Computed values

We ran v2-sregTM on a (010) film of Ti2GaGe3 (~11 Å thick, indexed on the ordered crystal's axes, outermost Ti replaced by Hf) and found that its average DOS within approximately ±0.2 eV of the Fermi level is 0.568 states/eV per atom.
When a (11-20)-oriented BaAgF6 surface (R-3m) (11.3 Å slab) is calculated with v2-sregTM, the E_vac − EF is 7.68 eV.
When a sheet of SnGeS2Se2 (Cm) (1 ML) is calculated with rev-vdW-DF2 (remark: doubtful), the VBM depth below vacuum is 5.98 eV.
When a neutral missing hafnium atom (v_Hf) in HfNi4Al3 (P4/mmm) (32-atom simulation cell, with respect to the elemental phases) is calculated with r2SCAN+SOC, the ΔEf is 2.94 eV.